Calculated properties

Calculations on a neutral Mg vacancy in Mg2HgZnO4 (P4/mmm) (32-atom cell) with r²SCAN yield a density of states within about 0.4 eV of the Fermi energy of 0.122 states/eV per atom. Calculations on TaNbMo2C2 (P3m1) with GGA-PBE yield a density of states within about 0.4 eV of the Fermi energy of 0.403 states/eV per atom. Calculations on a neutral missing W atom in WRuN (P4/nmm) (24-atom supercell) with revTPSS yield a density of states within about 0.4 eV of the Fermi energy of 0.519 states/eV per atom. With GGA-PBEsol, we obtain for Au2CdInSn (P-6m2) a density of states within about 0.4 eV of the Fermi energy of 0.355 states/eV per atom. With GGA-PBE, we obtain for a substitutional Ag impurity in face-centered cubic palladium (substituted fraction x = 1/27) (remark: doubtful) a density of states within about 0.4 eV of the Fermi energy of 1.563 states/eV per atom. With LAK, we obtain for VNbO4 (Imm2) a density of states within about 0.4 eV of the Fermi energy of 0.067 states/eV per atom, a near-EF spin polarization of 89.20 % and a maximum local spin moment of 1.693 Bohr magnetons. Calculations on Sb at the Mo position in TaMoO4 (P-6m2) (substituted fraction x = 1/4) with GGA-PBEsol (remark: doubtful) yield a density of states within about 0.4 eV of the Fermi energy of 0.441 states/eV per atom. With GGA-PBE, we obtain for Ge substituting for Sb in SrCuSb (P63/mmc) (1 in 8) a density of states within about 0.4 eV of the Fermi energy of 0.148 states/eV per atom. With r²SCAN, we obtain for WTiO4 (Cmmm) (remark: doubtful: the average over energy may be far from the value at the Fermi level itself, and can even change the other way) a density of states within about 0.4 eV of the Fermi energy of 0.533 states/eV per atom. With DFT-LDA, we obtain for Bi at the Sn position in a sheet of TiSnS2Se2 (dopant: Bi, 25%) a density of states within about 0.4 eV of the Fermi energy of 0.272 states/eV per atom. With GGA-PBE, we obtain for LiSc2Ga2 (P4/mbm) a density of states within about 0.4 eV of the Fermi energy of 0.748 states/eV per atom. Calculations on a neutral H interstitial in fcc iridium (36-atom supercell) with DFT-LDA yield a density of states within about 0.4 eV of the Fermi energy of 0.952 states/eV per atom. With GGA-PBEsol, we obtain for In at the Sn position in a sheet of SnO (tin monoxide) (dopant: In, 25%) (remark: doubtful) a density of states within about 0.4 eV of the Fermi energy of 0.355 states/eV per atom. With r²SCAN, we obtain for B at the C position in siderite (iron carbonate) (dopant: B, 12.5%) a density of states within about 0.4 eV of the Fermi energy of 0.313 states/eV per atom, a near-EF spin polarization of -100 %, a net spin magnetization integrated over the cell of 33 Bohr magnetons and a maximum local spin moment of 3.796 Bohr magnetons. With GGA-PBE, we obtain for a neutral missing Zr atom (next to 4 C and 2 N) in Zr3CN2 (I4/mmm) (30-atom supercell) a density of states within about 0.4 eV of the Fermi energy of 0.267 states/eV per atom. Calculations on a neutral missing Ta atom (next to 3 S and 4 Se) in PdTa2S3Se3 (Cm) (27-atom supercell) with r2SCAN+D3(BJ) yield a density of states within about 0.4 eV of the Fermi energy of 0.193 states/eV per atom.